Calculated properties

r2SCAN+U predicts that V2Al2O7 [C2/c] has a F_vib(50 K) of 81 meV atom⁻¹, a F_vib(100 K) of 80 meV atom⁻¹, a F_vib(200 K) of 73 meV atom⁻¹, a F_vib(298 K) of 60 meV atom⁻¹, a F_vib(600 K) of -13 meV atom⁻¹ and a F_vib(1000 K) of -162 meV atom⁻¹.